DFT results

Formula, System, Method, Remark, Ga 1s XPS binding energy shift (initial-state approximation) referenced to the mean of all Ga sites in the defect-free film [eV], "Ga 1s BE shift (initial state only, same atom, defective minus pristine) [eV]"
amorphous InGaZnO4 of low density (5.24 g/cm³), "Ga atom (bonded to 4 O; 3.13 Å from the defect) at an O vacancy (charge 0; the missing O was bonded to 2 In and 1 Ga; nearest metals In at 2.4 Å, In at 2.5 Å, Ga at 3.1 Å, Ga at 3.4 Å and In at 3.5 Å)", r2SCAN meta-GGA, not checked against measurements; a learned potential made the glass; with the core hole its sign may differ, 0.04, 0.12